| formula | symmetry | method | total magnetic moment per atom [Bohr magnetons per atom] |
|---|---|---|---|
| UAm6O12 | R-3, #148 | r²SCAN | 1.9 |